Calculations on Mo(110) with adsorbed NH and no other surface species or termination layer (non-dissociative adsorption, θ = 0.89 nm⁻²) with r²SCAN+rVV10 yield a shortest bond length between an N atom of the adsorbate and an Mo atom of the surface of 2.08 Å and a largest N-H bond length change upon adsorption of -0.022 Å.